herzenbergite (SnS): theory against experiment

Debye temperature. Calculations give 254 K with LDA, 232.2 K with r2SCAN+rVV10, 219 K with PBE0, 232 K with optB86b-vdW, 161 K with revPBE, 179 K with LAK, 230 K with AM05, 231 K with vdW-DF3-opt2, 244 K with vdW-DF-cx, 200 K with GGA-PBE, 229 K with r2SCAN+D3, 229 K with rev-vdW-DF2, 209 K with r²SCAN and 242 K with GGA-PBEsol. Measurements give 270 K (orthorhombic, 80 K), 198 K (from elastic constants, ultrasonic pulse echo), 190 K (effective lattice temperature seen by Sn, high-temperature region, 119Sn Mössbauer recoil-free fraction) and 300 K (orthorhombic layer, calorimetric, three-dimensional Debye fit over narrow temperature range).

Electron mass. Calculations give 0.304 m_e with LAK, 0.217 m_e with rVV10, 0.26 m_e with r2SCAN+rVV10, 0.189 m_e with revPBE, 0.192 m_e with rev-vdW-DF2, 0.27 m_e with r²SCAN, 0.174 m_e with LDA, 0.25 m_e with HSE06 with spin-orbit coupling where it matters and 0.192 m_e with optB88-vdW. In the lab it is 0.45 m_e (orthorhombic, density-of-states).

Transverse speed of sound. Calculations give 2.02 km/s with OFR2, 2.22 km/s with LDA, 2.021 km/s with rev-vdW-DF2, 1.62 km/s with vdW-DF2, 1.96 km/s with rVV10, 1.97 km/s with optB88-vdW, 2.08 km/s with optB86b-vdW, 1.91 km/s with r²SCAN, 1.75 km/s with BEEF-vdW, 2.24 km/s with revPBE+D3, 1.55 km/s with revPBE, 2.14 km/s with GGA-PBEsol, 1.83 km/s with GGA-PBE and 2.07 km/s with vdW-DF3-opt2. In the lab it is 1701 m/s, or 1.701 km/s (ultrasonic pulse echo).